Simulation summary

| Crystal | Space group | Case | Theory | Remark | Result |
|---|---|---|---|---|---|
| amorphous Ga-Zn oxide (Ga:Zn = 1:1) | - | Ga atom (with a share of the trapped electrons; neighbours O at 1.85, 1.85 and 1.94 Å; nearest metal Ga at 2.46 Å; 1.43 Å from the defect) at an O vacancy with one H 2.2 Å away (charge -1; as H on metal; the missing O was bonded to 2 Ga and 2 Zn; the metals nearest to the vacant site are Ga at 1.4 Å, Ga at 1.6 Å, Zn at 2.1 Å, Zn at 2.6 Å and Zn at 2.7 Å) | LAK ΔSCF on r2SCAN geometries | not checked against measurements; a learned potential made the glass; metals trap two of the electrons; without the cell's charged background, about 0.2 eV higher per unit of positive charge | Ga 2p BE shift vs. mean Ga BE of the defect-free film -0.50 eV |
| amorphous Al2O3 on amorphous InGaZnO4 | - | Ga atom (bonded to 1 N at 1.78 Å and 2 O at 1.78 to 1.79 Å; bonded to the added N; 0.8 Å into the amorphous InGaZnO4 from the interface) at an O vacancy with 2 N in place of 2 O beside it (charge 0; 0.6 Å into the amorphous InGaZnO4 from the interface) in a stack | PBEsol ΔSCF on HSE06 geometries | atoms' shifts narrowly missed their lab check; one small model of the interface; includes a wider rearrangement of the stack | Ga 2p chemical shift from the average binding energy in the bulk-like region of the amorphous InGaZnO$_{4}$ in the absence of the defect 0.17 eV; Ga 2p core-level shift in the initial-state approximation, relative to the average for atoms inside the amorphous InGaZnO$_{4}$ in the absence of the defect 0.34 eV; Ga 2p CLS, screening part (ref. mean line inside defect-free a-InGaZnO$_{4}$) -0.17 eV |
| monoclinic Ga$_{2}$O$_{3}$ | - | complex of a S-for-O substitution and a N-for-O substitution, charge -1, on the O site with 4 Ga at 1.87 to 2.07 Å and the O site with 3 Ga at 1.84 to 1.94 Å, atom: Ga with 4 O at 1.96 to 2.08 Å, 1 N at 1.99 Å and 1 S at 2.31 Å, 2.0 Å from the defect | PBEsol ΔSCF on r2SCAN geometries | such values missed their lab check, which had only other elements | Ga 2p core-level shift relative to the same site in the perfect crystal -0.78 eV; ΔE$_{B}$(Ga 2p) relative to the perfect-crystal Ga site average -0.84 eV |
| amorphous Ga-Zn oxide (Ga:Zn = 1:2) | - | Ga atom (with a share of the trapped electrons; neighbours O at 1.84, 1.91 and 1.94 Å; nearest metal Ga at 2.47 Å; 2.56 Å from the defect) at interstitial H (charge -1; as a hydroxyl; nearest metals Zn at 2.4 Å, Zn at 2.5 Å, Ga at 2.6 Å, Zn at 2.7 Å and Ga at 3.2 Å) | HSE06 ΔSCF on r2SCAN geometries | not checked against measurements; a learned potential made the glass; the structure isn't a minimum in HSE06; metals trap two of the electrons, and in HSE06 such forms are almost never as stable as charge +1; includes a lasting rearrangement of the glass; without the cell's charged background, about 0.2 eV higher per unit of positive charge | Ga 2p BE shift vs. mean Ga BE of the defect-free film -0.02 eV |
| wurtzite AlN | P63mc | Ga on Al's site next to Sc on Al's site, charge 0, atom: Ga with 4 N at 1.93 to 1.95 Å, part of the defect | HSE06 ΔSCF on r2SCAN geometries | such values missed their lab check, which had only other elements | Ga 2p binding energy minus that of gallium substituting for aluminum in charge state 0 0.00 eV |
| amorphous In-Ga-Zn oxide (In:Ga:Zn = 3:2:1) | - | Ga atom (with a share of the trapped electrons; neighbours O at 1.83, 1.89 and 1.91 Å; nearest metal Ga at 2.44 Å; 1.66 Å from the defect) at an O vacancy (charge 0; the missing O was bonded to 2 In and 2 Ga; nearest metals Ga at 1.7 Å, Ga at 1.8 Å, In at 2.0 Å, In at 2.4 Å and In at 3.5 Å) | r2SCAN ΔSCF | not checked against measurements; a learned potential made the glass; includes a lasting rearrangement of the glass | Ga 2p BE shift vs. mean Ga BE of the defect-free film -0.32 eV |
| amorphous InGaZnO4 (cooled at 3 K/ps) | - | Ga atom (neighbours O at 1.81, 1.84, 1.86 and 1.88 Å; nearest metal Zn at 2.95 Å), defect-free, quenched sample 6 | r2SCAN ΔSCF | not checked against measurements; a learned potential made the glass | Ga 2p BE shift vs. mean Ga BE of the defect-free film 0.07 eV |
| zinc-blende GaAs | F$\bar{4}$3m | complex of a N-for-As substitution and Ga on the As site, charge -2, atom: Ga with 4 Ga at 2.36 to 2.40 Å, part of the defect | PBEsol ΔSCF on r2SCAN geometries | such values missed their lab check, which had only other elements; one k-point can split like atoms by about 0.3 eV | Ga 2p binding energy shift with respect to the pristine bulk -1.91 eV |
| amorphous In-Ga-O with In:Ga = 2:1 | - | Ga atom (neighbours O at 1.89, 1.95, 1.97 and 1.98 Å; H at 1.65 Å; nearest metal Ga at 3.10 Å; 1.65 Å from the defect) at an O vacancy holding one H (charge +1; as H on metal; the missing O was bonded to 1 In and 2 Ga; nearest metals In at 1.6 Å, Ga at 1.9 Å, Ga at 3.2 Å, In at 3.2 Å and Ga at 3.3 Å) | HSE06 ΔSCF on r2SCAN geometries | not checked against measurements; a learned potential made the glass; includes a lasting rearrangement of the glass; without the cell's charged background, about 0.2 eV higher per unit of positive charge | Ga 2p BE shift vs. mean Ga BE of the defect-free film -0.34 eV |
| a-HfO$_{2}$/a-InGaZnO$_{4}$ stack | - | Ga atom (bonded to 4 O at 1.93 to 2.12 Å; 1.5 Å from the defect's centre; 1.8 Å into the amorphous InGaZnO4 from the interface) at an O vacancy (charge 0; 0.9 Å into the amorphous InGaZnO4 from the interface) in a stack | PBEsol ΔSCF on HSE06 geometries | atoms' shifts narrowly missed their lab check; one small model of the interface | Ga 2p chemical shift from the average binding energy in the bulk-like region of the amorphous InGaZnO$_{4}$ in the absence of the defect -0.50 eV; Ga 2p core-level shift in the initial-state approximation, relative to the average for atoms inside the amorphous InGaZnO$_{4}$ in the absence of the defect 0.22 eV; Ga 2p CLS, screening part (ref. mean line inside defect-free a-InGaZnO$_{4}$) -0.72 eV |
| amorphous multicomponent oxide with In, Ga and Zn cations in a mole ratio of 1:4:1 | - | Ga atom (with a share of the trapped electrons; neighbours O at 1.85, 1.87 and 1.92 Å; nearest metal In at 2.67 Å; 1.46 Å from the defect) at an O vacancy holding one H (charge -1; as H on metal; the missing O was bonded to 1 In, 1 Ga and 1 Zn; nearest metals Ga at 1.5 Å, In at 1.8 Å, Zn at 2.3 Å, In at 3.4 Å and Ga at 3.6 Å) | r2SCAN ΔSCF | not checked against measurements; a learned potential made the glass; metals trap two of the electrons, and in HSE06 such forms are almost never as stable as charge +1; without the cell's charged background, about 0.2 eV higher per unit of positive charge | Ga 2p BE shift vs. mean Ga BE of the defect-free film -0.81 eV |
| amorphous multicomponent oxide with In, Ga and Zn cations in a mole ratio of 1:1:4 | - | Ga atom (with a share of the trapped electrons; neighbours O at 1.92, 1.93 and 1.94 Å; nearest metal Zn at 2.49 Å; 1.62 Å from the defect) at an O vacancy holding one H (charge -1; as H on metal; the missing O was bonded to 1 Ga and 2 Zn; nearest metals Ga at 1.6 Å, Zn at 1.7 Å, Zn at 2.3 Å, Zn at 3.1 Å and Zn at 3.2 Å) | HSE06 ΔSCF on r2SCAN geometries | not checked against measurements; a learned potential made the glass; metals trap two of the electrons, and in HSE06 such forms are almost never as stable as charge +1; without the cell's charged background, about 0.2 eV higher per unit of positive charge | Ga 2p BE shift vs. mean Ga BE of the defect-free film -0.45 eV |